{"compound": "Ni2Al3", "space_group": "P-3m1, no. 164", "system": "chlorine interstitial migration", "method": "r2SCAN+rVV10 on rescaled r2SCAN geometries", "remark": "not checked against measurements; the lowest interstitial has a host atom off its site, which may take a high barrier to reach; in the undisturbed crystal it would dissolve less, bind to vacancies much more strongly and perhaps move faster; one hop wasn't confirmed by a DFT saddle, so a barrier may be higher; reaching this path from the most stable site may cost more", "diffusion barrier in the (001) plane without zero-point correction [eV]": 1.10, "ZPE-corrected (001) in-plane migration barrier (ZPE from r2SCAN) [eV]": 1.08}